Computed values

Formula; Symmetry; System; Theory; Remark; Result
Cu4In3AlO8; P2/m; at 2 GPa; r²SCAN; -; average electron effective mass 0.52 mₑ
Bi2Ga4Se6Te3; -; sheet; GGA-PBE; -; density of states N(E) averaged over approximately EF ± 0.2 eV 0.210 states/eV per atom
InCu3O2; Cmme; -; DFT-LDA; doubtful: it includes the strain energy of another functional's geometry; formation enthalpy -0.47 eV per atom
Bi4AsO4Br; C2/m; -2% uniaxial strain along [100]; SevenNet-0 (machine-learned potential); -; volume 19.5 Å³ per atom